Calculated properties

Crystal	Case	Functional	Remark	Distance from the attacked Ta to the leaving N [Å]	Distance from the attacked Ta to the molecule's attacking H [Å]	Distance from the molecule's attacking H to the transferred H [Å]	Distance from the leaving N to the transferred H [Å]
Ta3N5 in non-crystalline form	reaction Ta-N + H2 → Ta-H + H-N of one molecule with one Ta-N bond, at one 2.01 Å bond picked as typical, with the attacked Ta bonded to 6 N, and the leaving N to 4 Ta at angles of 87°, 94° and 152° to the bond, with the molecule beside it, before it reacts	r2SCAN+rVV10	a learned potential made the glass	2.00	3.58	0.75	3.33